DFT results

CaB2N3H13 [P21/c], C replacing N (C_{N}) (site 3 of 3), 1/12 substitution
functional: r2SCAN+D3(BJ)
net spin magnetisation per cell: 1 μB

Bi4Si3O12 [I-43d], Te replacing Bi (Te_{Bi}), 1/8 substitution
functional: r2SCAN+rVV10
net spin magnetisation per cell: 1 μB

Ba4SrO5 [I4/m], As substituting for O (next to 4 Ba and 2 Sr), 1 in 20
functional: TASK
net spin magnetisation per cell: 0.984 μB
largest atomic spin magnetic moment: 0.354 μB

BaCuO6I [P312], neutral interstitial Li atom (Li_{i}), 54 atoms per supercell
functional: DFT-r2SCAN
net spin magnetisation per cell: 11 μB
largest atomic spin magnetic moment: 0.994 μB